| compound | symmetry | case | method | result |
|---|---|---|---|---|
| fcc palladium | - | zirconium at a substitutional site (ZrPd), sublattice concentration 1/27 | r2SCAN | substitution energy -4.26 eV |
| Ir2CoPt | R3m | (11-20) surface, 6.7 Å film | MACE-MPA-0 (machine-learned potential) | surface energy 2.46 J/m2 |
| Sc7AlN8 | Pmmm | neutral N vacancy (site 3 of 4), 32-atom cell | HSE06 | calculated widest gap near the Fermi level 0.422 eV; calculated gap between filled and empty levels 0.000 eV |
| Ti3GeO8 | P-4m2, no. 115 | - | HSE06 | calculated widest gap near the Fermi level 3.594 eV; calculated gap between filled and empty levels 3.594 eV |